DFT results

Co2Ge3Sc3 (space group Cmcm, #63) / r2SCAN+rVV10 / middle principal plasma frequency normalised by the highest: 0.44 / solar absorption efficiency of a flat surface: 49 % / light transmittance τ_v of a layer of thickness 10 nm under daylight illumination: 30 % / plasmonic quality factor −ε_1/ε_2 at 633 nm: 0.00 / 633 nm reflectivity: 49 % / ΔR between polarizations at 633 nm: 3 points
Zr2GeTe (space group R3m) / r²SCAN (remark: only rough, in a semimetal) / middle principal plasma frequency normalised by the highest: 1
D022 Al3Ti / r²SCAN / middle principal plasma frequency normalised by the highest: 1 / solar absorption efficiency of a flat surface: 47 % / light transmittance τ_v of a layer of thickness 200 nm under daylight illumination: 0.00 % / plasmonic quality factor −ε_1/ε_2 at 555 nm: 0.00 / 555 nm reflectivity: 57 % / ΔR between polarizations at 555 nm: 5 points
Nd6Zn5 (space group I4/mmm, #139) / r²SCAN / middle principal plasma frequency normalised by the highest: 1 / solar absorption efficiency of a flat surface: 41 % / light transmittance τ_v of a layer of thickness 10 nm under daylight illumination: 23 % / plasmonic quality factor −ε_1/ε_2 at 633 nm: 0.12 / 633 nm reflectivity: 57 % / ΔR between polarizations at 633 nm: 1 points
PtTiZn2 (space group F-43m, #216) / r²SCAN / middle principal plasma frequency normalised by the highest: 1 / solar absorption efficiency of a flat surface: 45 % / light transmittance τ_v of a layer of thickness 10 nm under daylight illumination: 26 % / plasmonic quality factor −ε_1/ε_2 at 300 nm: 0.00 / 300 nm reflectivity: 43 % / ΔR between polarizations at 300 nm: 0 points
Co5Ga2Mn (space group I4/mmm, #139) / r²SCAN / middle principal plasma frequency normalised by the highest: 0.96 / solar absorption efficiency of a flat surface: 39 % / light transmittance τ_v of a layer of thickness 10 nm under daylight illumination: 25 % / plasmonic quality factor −ε_1/ε_2 at 633 nm: 0.13 / 633 nm reflectivity: 56 % / ΔR between polarizations at 633 nm: 6 points
Bi3TeY4 (space group R-3m, #166) / r²SCAN / middle principal plasma frequency normalised by the highest: 1 / solar absorption efficiency of a flat surface: 61 % / light transmittance τ_v of a layer of thickness 200 nm under daylight illumination: 0.00 % / plasmonic quality factor −ε_1/ε_2 at 555 nm: 0.00 / 555 nm reflectivity: 40 % / ΔR between polarizations at 555 nm: 1 points
Si4Y3 (space group Cmcm, #63) / r²SCAN / middle principal plasma frequency normalised by the highest: 0.88 / solar absorption efficiency of a flat surface: 46 % / plasmonic quality factor −ε_1/ε_2 at 1064 nm: 0.00 / 1064 nm reflectivity: 52 % / ΔR between polarizations at 1064 nm: 11 points
AlB2-type B2Hf (space group P6/mmm, #191) / r²SCAN / middle principal plasma frequency normalised by the highest: 1 / solar absorption efficiency of a flat surface: 45 % / light transmittance τ_v of a layer of thickness 10 nm under daylight illumination: 22 % / plasmonic quality factor −ε_1/ε_2 at 633 nm: 0.00 / 633 nm reflectivity: 53 % / ΔR between polarizations at 633 nm: 0 points
Ba3Pt2 (space group R-3) / r²SCAN / middle principal plasma frequency normalised by the highest: 1 / solar absorption efficiency of a flat surface: 55 % / light transmittance τ_v of a layer of thickness 10 nm under daylight illumination: 46 % / plasmonic quality factor −ε_1/ε_2 at 633 nm: 0.00 / 633 nm reflectivity: 35 % / ΔR between polarizations at 633 nm: 4 points
NiSc2Si (space group Amm2, #38) / r2SCAN+rVV10 / middle principal plasma frequency normalised by the highest: 0.40 / solar absorption efficiency of a flat surface: 43 % / light transmittance τ_v of a layer of thickness 10 nm under daylight illumination: 29 % / plasmonic quality factor −ε_1/ε_2 at 633 nm: 0.15 / 633 nm reflectivity: 57 % / ΔR between polarizations at 633 nm: 2 points
Ge2Hf2Zr (space group P4/mbm, #127) / r²SCAN / middle principal plasma frequency normalised by the highest: 0.85 / solar absorption efficiency of a flat surface: 48 % / light transmittance τ_v of a layer of thickness 10 nm under daylight illumination: 27 % / plasmonic quality factor −ε_1/ε_2 at 633 nm: 0.00 / 633 nm reflectivity: 46 % / ΔR between polarizations at 633 nm: 1 points